Au3V2O8 (P-1) / r2SCAN+U / density: 7.43 g/cm³ / energy above competing phases: 115 meV/atom / states at Fermi level: 0.07 per eV per atom
Sr4AuZn3 (P4/mmm) / r²SCAN / volume: 29 Å³/atom
Sr2LaCu4O8 (Cmmm) / r²SCAN / density: 5.85 g/cm³ / energy above competing phases: 23 meV/atom / cohesive energy: 4.93 eV/atom / states at Fermi level: 0.15 per eV per atom
HgCrTeO6 (11-3) (C2/c) / r²SCAN (remark: may be polar) / surface energy: 0.6 J/m2
HgAsP (R3m) / r2SCAN+rVV10 / bulk modulus: 30 GPa
CsH2PO3 (P21/c) / HSE06 / calculated least direct gap: 7.90 eV
TiWCu (P4/nmm) / the Boltzmann equation for a metal (on r2SCAN's electron-phonon coupling, with PBEsol's spin-orbit correction) / mean free path of electrons at 300 K in r2SCAN, with any correction for spin-orbit coupling: 9.2 nm / phonon-limited resistivity at 300 K: 14.90 μΩ cm / resistivity at 300 K of a square wire 8 nm wide in r2SCAN, with any correction for spin-orbit coupling: 25.0 μΩ cm / Drude lifetime of the electrons at 300 K in r2SCAN, with any correction for spin-orbit coupling: 18.0 fs / ratio of the highest to the lowest resistivity by direction in r2SCAN, with any correction for spin-orbit coupling: 2.07 / phonon-limited resistivity at 300 K along the best direction in r2SCAN, with any correction for spin-orbit coupling: 12.33 μΩ cm
YZr4N4 (C2/m), spin-orbit: if heavy / phonons alone in r2SCAN, at 300 K / phonon-limited resistivity at 300 K: 46.95 μΩ cm / mean free path of electrons at 300 K in r2SCAN, with any correction for spin-orbit coupling: 3.5 nm
K5AsS4Br2 (Amm2) / DD-RSH-CAM with spin-orbit coupling / calculated excess of the least direct gap over the band gap by DD-RSH-CAM: 0.00 eV
Li5Ag (C2/m) / PBEsol / calculated band gap: 0.0 eV
LiHgI3 (110) (Cmc2_1) / r2SCAN+rVV10 / surface energy: 0.2 J/m2
Pt5ZnP (P4/mmm) / r²SCAN / root-mean-square Fermi velocity: 5.13 10⁵ m/s / plasma frequency along a: 4.35 eV / plasma frequency along b: 4.35 eV / plasma frequency along c: 4.24 eV
K3TiSe3 (C2/m) / r2SCAN+rVV10 with the gap of HSE06, with independent particles / film's extinction coefficient k at 193 nm: 1.04 / film's refractive index n at 193 nm: 1.88
Mg3TeSe2 (C2/c), temperature: 300, grain: 20 / r²SCAN / lattice thermal conductivity in its best direction at 300 K by the Boltzmann equation in r2SCAN: 1.96 W/(m K) / mean lattice thermal conductivity with one isotope of each element at 300 K by the Boltzmann equation in r2SCAN: 1.82 W/(m K) / share of the heat-carrying phonons' scattering that is by four-phonon collisions at 300 K by the Boltzmann equation in r2SCAN: 14.5 % / free path beyond which half of the heat is carried at 300 K by the Boltzmann equation in r2SCAN: 18.7 nm / lattice thermal conductivity along a at 300 K by the Boltzmann equation in r2SCAN: 1.91 W/(m K) / lattice thermal conductivity along b at 300 K by the Boltzmann equation in r2SCAN: 1.68 W/(m K)
SrIrIn2 (Cmcm) / r2SCAN+rVV10 / width of the hyperbolic range of photon energy: 0.00 eV / chroma C*: 5 / lightness L*: 75 / redness a*: 5 / yellowness b*: 2 / least plasma energy over polarisations: 2.90 eV
orthorhombic Ruddlesden–Popper La4310 (Cmce) / r2SCAN+DMFT at 600 K / resistivity's change with a tenth of the assumed scattering rate: 17 % / paramagnet's electronic thermal conductivity at 600 K by DMFT: 2.2 W/(m K) / paramagnet's power factor at 600 K by DMFT: 1.0 μW/(cm K²)
Mg2SnSiN4 (I-42m) / r²SCAN / calculated band gap: 1.8 eV
Zr8N5 (R-3m) / r²SCAN / volume: 15 Å³/atom
As2Se2S (C2/m) / r2SCAN with independent particles and HSE06's gap, at long wavelengths / long-wave birefringence by independent particles: 0.784 / long-wave refractive index by independent particles: 4.19; vs experiment: As2Se2S (amorphous): refractive index = 2.7 (at 1550 nm)
Ba3(CO3)Cl4 (Pnma) / AMSET without the carriers' screening of phonons (r2SCAN's bands fitted to HSE06's, with spin-orbit coupling) / mobility of holes at 900 K by AMSET: 0.0 cm²/(V s) / peak power factor with holes at 900 K by AMSET: 0.2 μW/(cm K²) / Seebeck coefficient with 10¹⁹ holes per cm³ at 900 K by AMSET: 552 μV/K / peak figure of merit with holes at 900 K for an assumed lattice: 0.02 / mobility of holes at 900 K by AMSET along the second-best axis: 0.0 cm²/(V s) / rate at which polar phonons scatter holes in the pure crystal at 900 K: 3364.0 per ps
skutterudite Ge3Ir2Se3 (0001) / r²SCAN / surface energy: 1.0 J/m2
CaNiP2O7 (P-1) / r2SCAN+U (remark: without scattering by spins) / lattice thermal conductivity along a at 300 K by the Boltzmann equation in r2SCAN+U: 2.16 W/(m K) / lattice thermal conductivity along b at 300 K by the Boltzmann equation in r2SCAN+U: 2.53 W/(m K) / lattice thermal conductivity along c at 300 K by the Boltzmann equation in r2SCAN+U: 1.81 W/(m K) / lattice thermal conductivity in its best direction at 300 K by the Boltzmann equation in r2SCAN+U: 2.59 W/(m K) / mean lattice thermal conductivity with one isotope of each element at 300 K by the Boltzmann equation in r2SCAN+U: 2.17 W/(m K)
Zr3TlS (Pm-3m) / r2SCAN, from the optical spectrum / plasma energy of the free electrons: 3.24 eV
D03 FeCo3 (100) / r²SCAN / surface energy: 2.7 J/m2
La2SbN (P4/nmm) / r2SCAN+rVV10 / density: 6.40 g/cm³ / energy above competing phases: -39 meV/atom / cohesive energy: 5.62 eV/atom
LaMg6Sn2 (P4/mmm) / r²SCAN / density: 3.87 g/cm³ / energy above competing phases: 48 meV/atom / cohesive energy: 2.59 eV/atom / states at Fermi level: 0.35 per eV per atom
α-Bi2O3 (P21/c) / r2SCAN with independent particles and HSE06's gap, where absorption reaches 1 per μm (remark: by direct transitions alone, 0.15 eV above the indirect gap) / photon energy at which absorption reaches 1 per μm: 3.72 eV
TlTeF5 (Pnma) / r2SCAN+rVV10 / shear modulus: 10 GPa / Young's modulus: 27 GPa
barium dititanate (C2) / r²SCAN / electronic permittivity by r2SCAN: 4.89
MgGe2O5 (Pbam) / r²SCAN / energy of formation: -2.1 eV/atom
Zr3In (P63/mmc), (10-10) surface / r²SCAN / surface energy: 1.6 J/m2
Ba7In3O2 (Cmmm) / r2SCAN+rVV10 (remark: the magnetic order is undecided) / net moment: 0.0 μB/atom